Q: What does HSE06 on r²SCAN geometries give for an In atom (bonded to 6 O; to 7 O without the defect; 2.16 Å from the defect) at an O vacancy (charge +2; the missing O was bonded to 2 In and 1 Ga; nearest metals Ga at 2.0 Å, In at 2.2 Å, In at 2.6 Å, In at 3.0 Å and Ga at 3.4 Å) in amorphous In-Ga oxide (In:Ga = 2:1) (remark: such values missed their lab check, which had only other elements; a learned potential made the glass)?
A: The ¹¹⁵In quadrupolar coupling constant C_Q is -194 MHz.

Q: What does LAK on r²SCAN geometries give for an In atom (neighbours O at 2.10, 2.17, 2.20 and 2.23 Å; H at 1.75 Å; nearest metal In at 3.02 Å; 1.75 Å from the defect) at an O vacancy holding one H (charge -1; as H on metal; the missing O was bonded to 4 In; nearest metals In at 1.9 Å, In at 2.0 Å, In at 2.3 Å, In at 2.9 Å and Zn at 3.7 Å) in amorphous InZnO_x (In/Zn = 5/1) (remark: such values missed their lab check, which had only other elements; a learned potential made the glass; it may ionize in a larger cell; metals trap two of the electrons, and in HSE06 such forms are almost never as stable as charge +1)?
A: The ¹¹⁵In quadrupolar coupling constant C_Q is -400 MHz and the quadrupole asymmetry parameter η is 0.32.

Q: What does LAK on r²SCAN geometries give for an In atom (neighbours O at 2.03, 2.07, 2.15, 2.22 and 2.37 Å; nearest metal In at 3.24 Å; 2.33 Å from the defect) at an O vacancy (charge +2; the missing O was bonded to 3 In; nearest metals In at 2.3 Å, In at 2.7 Å, In at 2.8 Å, Zn at 2.9 Å and Zn at 3.0 Å) in amorphous In-Zn oxide (In:Zn = 2:1) (remark: such values missed their lab check, which had only other elements; a learned potential made the glass; includes a lasting rearrangement of the glass)?
A: The ¹¹⁵In quadrupolar coupling constant C_Q is -359 MHz and the quadrupole asymmetry parameter η is 0.15.

Task: estimate the DFT (r2SCAN) result for an In atom (bonded to 6 O at 2.12 to 2.32 Å) in amorphous oxide with a metal composition of In:Ga:Zn = 2:3:1 (quenched sample no. 5, free of defects) (remark: such values missed their lab check, which had only other elements; a learned potential made the glass).
Answer: ¹¹⁵In quadrupolar coupling constant C_Q 200 MHz and quadrupole asymmetry parameter η 0.65

Q: What does DFT (r2SCAN) give for an In atom (bonded to 5 O at 2.09 to 2.17 Å) in amorphous InGaO_x (In/Ga = 3/1) (quenched sample no. 7, free of defects) (remark: such values missed their lab check, which had only other elements; a learned potential made the glass)?
A: The ¹¹⁵In quadrupolar coupling constant C_Q is 186 MHz and the quadrupole asymmetry parameter η is 0.55.

Q: What does DFT (r2SCAN) give for an In atom (bonded to 6 O at 2.07 to 2.26 Å) in amorphous oxide with a metal composition of In:Ga:Zn = 10:1:1 (quenched sample no. 6, free of defects) (remark: such values missed their lab check, which had only other elements; a learned potential made the glass)?
A: The ¹¹⁵In quadrupolar coupling constant C_Q is -90 MHz and the quadrupole asymmetry parameter η is 0.81.

Q: What does DFT (r2SCAN) give for an In atom (bonded to 5 O; to 6 O without the defect; 2.45 Å from the defect) at an O vacancy (charge +2; the missing O was bonded to 2 In and 2 Ga; nearest metals Ga at 2.0 Å, Ga at 2.1 Å, In at 2.4 Å, In at 2.5 Å and Ga at 3.2 Å) in amorphous In-Ga oxide (In:Ga = 1:1) (remark: such values missed their lab check, which had only other elements; a learned potential made the glass)?
A: The ¹¹⁵In quadrupolar coupling constant C_Q is -254 MHz and the quadrupole asymmetry parameter η is 0.83.